Crystal  Case  Method  Remark  Chemical shift ΔEb of the chlorine 2p3/2 binding energy relative to chlorine bonded to tin in SnCl4 vapour [eV]
hydroxylated m-HfO2(-111) slab with 2.3 singly coordinated and 2.3 bridge-bonded OH groups per nm² of surface  Cl atom (bonded to Sn; one of 2 alike) of intact adsorbed SnCl4, areal coverage of 0.76 per square nanometer  HSE06 ΔSCF on r2SCAN+rVV10 geometries  not checked against measurements; a bond of the surface opens  -2.37